compound	system	theory	remark	result
amorphous SiO<sub>2</sub> surface model (OH coverage = 4.1 nm⁻²)	band of the bend of OH bonded to Si (the higher in wavenumber of 2 such; one mode per cell) at the reacting site before the step O-H* + HfCl4 → O-HfCl3* + HCl, simulation cell of 1.5 nm²	PBEsol	not checked against measurements; one small patch, and a learned potential made the glass	IR intensity per cell with the field normal to the surface 21 km/mol
interstitial O near the interface of amorphous HfO2 on monolayer MoS2	0.4 Å into the monolayer MoS2 from interface 1, bonded to 3 Hf at charge +1, bonded to 3 Hf at charge -2	HSE06+D3(BJ)	one site in one model; a metastable level; its depth differs with its charge; this method missed its lab check	E<sub>t</sub> − E<sub>V</sub> (-1/-2, ML MoS<sub>2</sub>) 0.67 eV; (-1/-2) transition level below the conduction band minimum of monolayer MoS<sub>2</sub> 1.45 eV; (-1/-2) charge transition level above the a-HfO<sub>2</sub> VBM 1.50 eV; E<sub>c</sub> − E(-1/-2), amorphous HfO<sub>2</sub> 4.05 eV